Computed values

cobalt monogermanide (space group Pnma, orthorhombic) by r²SCAN → electronic density of states near the Fermi level (within about 0.2 eV) 0.738 states/eV per atom